Computed values

Within r2SCAN, B on Al's site next to Ca on Al's site in wurtzite AlN in P63mc (charge -1, Cs symmetry, local vibrational mode: the 3rd highest of 3, mostly of atoms other than the defect's B, in a phonon gap) (remark: its lab check passed, but had no case like this) is found to have a harmonic wavenumber of 607 cm-1.